{"compound": "CaGeTe₂", "space_group": "#12", "method": "DFT-PBEsol", "average electronic part of the relative permittivity": 13.71, "orientationally averaged refractive index in the long-wavelength limit": 3.702}
{"compound": "Cs₂AuP", "space_group": "#63", "method": "DFT-r2SCAN", "remark": "doubtful", "average electronic part of the relative permittivity": 6.297, "orientationally averaged refractive index in the long-wavelength limit": 2.510}